First-principles data

compound; symmetry; theory; remark; basal-plane resistivity due to electron-phonon scattering at 300 K [micro-ohm cm]; c-axis ρe-ph at 300 K [micro-ohm cm]; electron-phonon coupling strength λ; conduction-electron mean free path at 300 K [nm]
rhombohedral AuCV2; #160; r2SCAN; -; 25.45; 31.95; 0.385; 4.974
tetragonal GaNbPt6; #123; PBEsol; doubtful; 43.17; 40.99; 0.137; 11.45